Calculations on Al on Hf's site next to interstitial H in HfZrO4 (Pc) (polar orthorhombic phase, Hf and Zr in alternate (001) planes, charge -1, spin 1/2, about C1 symmetry, nucleus: O with 2 Hf at 2.13 to 2.26 Å and 2 Zr at 2.15 to 2.21 Å, 2.21 Å from the atom with the most spin) with HSE06 (remark: this charge is never the stable one) yield a smallest-magnitude principal value of the ¹⁷O hyperfine tensor of -1.03 MHz, a ¹⁷O principal hyperfine coupling constant (middle by magnitude) of -1.77 MHz, a ¹⁷O HFC principal value A_ii (greatest in magnitude) of -16.9 MHz and a core-polarization contribution to the ¹⁷O isotropic hyperfine coupling constant of 2.96 MHz.
Calculations on lanthanum-site copper (Cu_{La}) in hexagonal La2O3 (charge +1, spin 1/2, about C1 symmetry, nucleus: O with 5 La at 2.68 to 2.81 Å and 2 O at 2.92 to 2.98 Å, with the most spin) with HSE06 (remark: a lower, rearranged state exists) yield a smallest-magnitude principal value of the ¹⁷O hyperfine tensor of 87.2 MHz, a ¹⁷O principal hyperfine coupling constant (middle by magnitude) of 87.9 MHz, a ¹⁷O HFC principal value A_ii (greatest in magnitude) of -295 MHz and a core-polarization contribution to the ¹⁷O isotropic hyperfine coupling constant of 110 MHz.
Calculations on a nitrogen–nitrogen defect pair (N_{O}–N_{O}) in monoclinic ZrO2 (P21/c, no. 14) (charge +3, spin 1/2, on the O site with 3 Zr at a mean 2.09 Å and the O site with 3 Zr at a mean 2.09 Å, about C1 symmetry, nucleus: O with 4 Zr at 2.13 to 2.33 Å, 2.83 Å from the atom with the most spin) with HSE06 yield a smallest-magnitude principal value of the ¹⁷O hyperfine tensor of 0.01 MHz, a ¹⁷O principal hyperfine coupling constant (middle by magnitude) of -0.22 MHz, a ¹⁷O HFC principal value A_ii (greatest in magnitude) of -7.06 MHz and a core-polarization contribution to the ¹⁷O isotropic hyperfine coupling constant of 1.57 MHz.
Calculations on magnesium-site cobalt (Co_{Mg}) in MgO (charge +2, spin 1/2, about D3d symmetry, nucleus: O with 6 Mg at 2.09 to 2.12 Å, 3.62 Å from the atom with the most spin, mean of 6 alike) with HSE06 yield a smallest-magnitude principal value of the ¹⁷O hyperfine tensor of -0.12 MHz, a ¹⁷O principal hyperfine coupling constant (middle by magnitude) of 0.12 MHz, a ¹⁷O HFC principal value A_ii (greatest in magnitude) of -0.84 MHz and a core-polarization contribution to the ¹⁷O isotropic hyperfine coupling constant of 0.11 MHz.
With HSE06, we obtain for Ir on Al's site in alpha-Al2O3 (R-3c) (charge -3, spin 1/2, about C1 symmetry, nucleus: O with 4 Al at 1.79 to 2.08 Å, 2.84 Å from the atom with the most spin) (remark: this charge is never the stable one) a smallest-magnitude principal value of the ¹⁷O hyperfine tensor of -6.10 MHz, a ¹⁷O principal hyperfine coupling constant (middle by magnitude) of -6.35 MHz, a ¹⁷O HFC principal value A_ii (greatest in magnitude) of -12.7 MHz and a core-polarization contribution to the ¹⁷O isotropic hyperfine coupling constant of 1.16 MHz.
Calculations on Be on Ga's site next to Ti on Ga's site in β-Ga2O3 (C2/m) (charge +1, spin 1/2, on the Ga site with 4 O at a mean 1.84 Å and the Ga site with 6 O at a mean 2.00 Å, about Cs symmetry, nucleus: O with 1 Be at 1.92 Å and 2 Ga at 2.10 Å, with the most spin) with HSE06 yield a smallest-magnitude principal value of the ¹⁷O hyperfine tensor of 81.1 MHz, a ¹⁷O principal hyperfine coupling constant (middle by magnitude) of 82.0 MHz, a ¹⁷O HFC principal value A_ii (greatest in magnitude) of -318 MHz and a core-polarization contribution to the ¹⁷O isotropic hyperfine coupling constant of 114 MHz.
With HSE06, we obtain for titanium-site iridium (Ir_{Ti}) in rutile TiO2 (P42/mnm, no. 136) (charge 0, spin 1/2, about C2h symmetry, nucleus: O with 2 Ti at 1.91 to 1.95 Å and 1 Ir at 2.02 Å, 2.02 Å from the atom with the most spin, mean of 2 alike) a smallest-magnitude principal value of the ¹⁷O hyperfine tensor of 0.29 MHz, a ¹⁷O principal hyperfine coupling constant (middle by magnitude) of 1.30 MHz, a ¹⁷O HFC principal value A_ii (greatest in magnitude) of -3.45 MHz and a core-polarization contribution to the ¹⁷O isotropic hyperfine coupling constant of 0.32 MHz.
With HSE06, we obtain for Pd on Hf's site in monoclinic HfO2 (P21/c) (charge +2, spin 1, about C1 symmetry, nucleus: O with 3 Hf at 2.03 to 2.19 Å, 2.7 Å from the atom with the most spin) a smallest-magnitude principal value of the ¹⁷O hyperfine tensor of -0.31 MHz, a ¹⁷O principal hyperfine coupling constant (middle by magnitude) of -1.02 MHz, a ¹⁷O HFC principal value A_ii (greatest in magnitude) of -17.3 MHz and a core-polarization contribution to the ¹⁷O isotropic hyperfine coupling constant of 4.92 MHz.